Calculations on Ta substituting for C in 4H-silicon carbide (4H phase, k site of the C sublattice, net charge +1, with off-center relaxation of Ta) with PBEsol (remark: from a small supercell, whose images affect the defect strongly) yield a length of each of the 3 shortest Ta–Si contacts, counting neighbors of Ta and of its unrelaxed position of 2.30 Å, a spring constant for stretching between tantalum and each of the 3 closest silicon atoms adjacent to it or to its initial position of 18.6 eV/Å², an interatomic distance between Ta and the closest of the carbon atoms neighboring it or its unrelaxed position of 2.35 Å, a longitudinal spring constant between tantalum and its nearest carbon atom among the neighbors of its relaxed and initial positions of 6.1 eV/Å², a tantalum–carbon separation (2nd–3rd closest C atoms neighbouring Ta or its initial position) of 2.36 Å and a longitudinal force constant between Ta and each of the 2nd to 3rd nearest C atoms neighboring it or its starting site of 5.1 eV/Å².